First-principles data

Ir1 Mo2 O6 [No. 136] | r2SCAN | K0 287 GPa
Hf2 N2 S1 [No. 164], point defect Hᵢ | r2SCAN+rVV10, against HSE06's band edges | donor CTL below the CB minimum 0.63 eV | acceptor ionisation energy (EA − EV) 1.14 eV | depth ΔE of the deepest defect level from the closer of Ec and Ev 0.63 eV | E_f(H_i⁺, EF = E_VBM) 0.55 eV
C8 Mo2 N7 Pt1 Ta8 W6 [No. 187] | PBEsol | V/N 10.8 Å³/atom
Ni2 O8 Pb1 V2 [No. 148] | r2SCAN+U | V/N 12.0 Å³/atom
monoclinic Cu2GeS3 [Cc] | r2SCAN | net magnetic moment μ 0.00 μB per atom
As2 Fe1 Na1 O7 [No. 2] | r2SCAN+U | shear modulus μ 31 GPa | tensile modulus 74 GPa
B2 ScCo(221) surface | r2SCAN | γ_surf 2.06 J/m^2
H1 Lu1 O2 [No. 31] | r2SCAN | formation enthalpy -2.81 eV/atom